{"formula": "Sn2Te3", "sg": "R-3m", "xc": "HSE06", "calculated band gap [eV]": 0.0}
{"formula": "chalcopyrite ZnSnP2", "sg": "I-42d", "case": "Mo substituting for Sn, 1 in 10", "xc": "PBEsol+DMFT", "largest lasting moment of a d shell in the paramagnet [μB]": 1.695, "largest instantaneous moment of a d shell [μB]": 2.280}
{"formula": "tetragonal Rb₄HfTe₄", "sg": "I4̄2m", "case": "(110)-oriented surface, 5.2 Å film", "xc": "PET-MAD-S 1.6 (machine-learned potential)", "surface energy [J/m2]": 0.3}
{"formula": "tetragonal Co₈Au", "sg": "I4/mmm", "case": "(001)-oriented surface, 7.1 Å film", "xc": "HSE06", "remark": "doubtful: the cells may be in different spin or electronic states, so their differences needn't come from the stated change", "density of states within about 0.2 eV of the Fermi level [states/eV per atom]": 0.199, "spin polarisation near the Fermi level [%]": 9.66, "largest spin moment on one atom [μB]": 2.162}
{"formula": "orthorhombic Ba₂CaS₃", "sg": "Immm", "xc": "PBEsol", "bulk modulus [GPa]": 49}
{"formula": "orthorhombic YNbN₂O", "sg": "Pmc2₁", "xc": "HSE12+SOC", "remark": "doubtful", "hole mass (harmonic mean over directions) [m_e]": 0.873}
{"formula": "RbLiBr2", "sg": "Immm", "xc": "HISS", "calculated smallest direct gap [eV]": 5.902}
{"formula": "orthorhombic Ta₂NbMoS₈", "sg": "Pmm2", "case": "Br_S center (next to 2 Mo and 1 Ta), 1 in 16", "xc": "rVV10", "density of states within about 0.4 eV of the Fermi level [states/eV per atom]": 0.493}